Task: estimate the r²SCAN+rVV10 result for layered hexagonal phase of Al0.67Sc0.33N containing magnesium at 4.17% and silicon at 4.17% of the cation sites, constrained to stay flat (zero stress, one Al28Sc16Si2Mg2N48 special quasirandom structure (SQS)).
Answer: average effective coordination number of Al 4.6, average first-shell bond length of Al 1.976 angstrom, average effective coordination number of Sc 4.8, average first-shell bond length of Sc 2.109 angstrom, average effective coordination number of Si 4.5 and average first-shell bond length of Si 1.869 angstrom

Q: What does r²SCAN+rVV10 give for layered hexagonal phase of AlN containing magnesium at 37.5% and molybdenum at 12.5% of the cation sites, constrained to stay flat (zero stress, one Al24Mg18Mo6N48 special quasirandom structure (SQS))?
A: The average effective coordination number of Al is 4.3, the average first-shell bond length of Al is 1.944 angstrom, the average effective coordination number of Mg is 4.6, the average first-shell bond length of Mg is 2.090 angstrom, the average effective coordination number of Mo is 4.3 and the average first-shell bond length of Mo is 1.940 angstrom.